{"compound": "Zr-Pb compound Zr₃Pb", "space_group": "I4/mmm", "method": "r2SCAN", "r2SCAN square-wire resistivity ρ (w = 8 nm, T = 300 K) [uOhm cm]": 66.9}
{"compound": "SrNiN", "space_group": "P42/mmc", "method": "r2SCAN", "r2SCAN square-wire resistivity ρ (w = 8 nm, T = 300 K) [uOhm cm]": 6.2}
{"compound": "BaPtAs (barium platinum arsenide)", "space_group": "P6₃/mmc", "method": "r2SCAN", "r2SCAN square-wire resistivity ρ (w = 8 nm, T = 300 K) [uOhm cm]": 60.7}
{"compound": "Li-Sc-Ru-Al compound LiSc₄Ru₂Al", "space_group": "P4/mmm", "method": "r2SCAN", "r2SCAN square-wire resistivity ρ (w = 8 nm, T = 300 K) [uOhm cm]": 19.3}
{"compound": "Zr2Sn", "space_group": "P63/mmc", "method": "r2SCAN", "r2SCAN square-wire resistivity ρ (w = 8 nm, T = 300 K) [uOhm cm]": 53.2}
{"compound": "CaRh₂B₂ (calcium rhodium boride)", "space_group": "Fddd", "method": "r2SCAN", "r2SCAN square-wire resistivity ρ (w = 8 nm, T = 300 K) [uOhm cm]": 63.6}
{"compound": "YbInGa", "space_group": "P63mc", "method": "r2SCAN", "r2SCAN square-wire resistivity ρ (w = 8 nm, T = 300 K) [uOhm cm]": 49.2}
{"compound": "Sr₂RhH₂ (strontium rhodium hydride)", "space_group": "I4/mmm", "method": "r2SCAN", "r2SCAN square-wire resistivity ρ (w = 8 nm, T = 300 K) [uOhm cm]": 54.8}
{"compound": "TaNbS (tantalum niobium sulfide)", "space_group": "P4/nmm", "method": "r2SCAN", "r2SCAN square-wire resistivity ρ (w = 8 nm, T = 300 K) [uOhm cm]": 89.9}
{"compound": "BaNiSi₃ (barium nickel silicide)", "space_group": "I4mm", "method": "r2SCAN", "r2SCAN square-wire resistivity ρ (w = 8 nm, T = 300 K) [uOhm cm]": 33.1}
{"compound": "RbSrAu₂Sb₂ (rubidium strontium gold antimonide)", "space_group": "P6̄m2", "method": "r2SCAN", "r2SCAN square-wire resistivity ρ (w = 8 nm, T = 300 K) [uOhm cm]": 33.1}
{"compound": "HfTiRu2", "space_group": "P4/mmm", "method": "r2SCAN", "r2SCAN square-wire resistivity ρ (w = 8 nm, T = 300 K) [uOhm cm]": 30.3}
{"compound": "ZrGeAs", "space_group": "P4/nmm", "method": "r2SCAN", "r2SCAN square-wire resistivity ρ (w = 8 nm, T = 300 K) [uOhm cm]": 31.7}
{"compound": "LaCd3", "space_group": "Fm-3m", "method": "r2SCAN", "r2SCAN square-wire resistivity ρ (w = 8 nm, T = 300 K) [uOhm cm]": 35.7}
{"compound": "NaIn3", "space_group": "Pm-3m", "method": "r2SCAN", "r2SCAN square-wire resistivity ρ (w = 8 nm, T = 300 K) [uOhm cm]": 21.4}
{"compound": "Ac₄Sb₃Br", "space_group": "Pm3̄m", "method": "r2SCAN", "r2SCAN square-wire resistivity ρ (w = 8 nm, T = 300 K) [uOhm cm]": 65.4}